Calculated properties

r²SCAN+SOC gives AlCdSSb (R3m) (remark: The undoped crystal's own electrons and holes change the coefficient by 10 μV/K or more up to 10¹⁸ per cm³ at 600 K and up to 10¹⁹ at 900 K, and the second set's often at heavier doping and lower temperature too. Those values hang on the gap, and on giving electrons and holes the same relaxation time. r2SCAN usually makes a gap too narrow. HSE06 gives these bands a gap of 0.83 eV) a Sa (undoped, 300 K) of 99 uV/K, a Sa (undoped, 600 K) of 38 uV/K, a Sa (undoped, 900 K) of 18 uV/K, an undoped thermopower at room temperature with ∇T along c of -866 uV/K, an undoped thermopower at 600 K with ∇T along c of -511 uV/K and an undoped thermopower at 900 K with ∇T along c of -389 uV/K.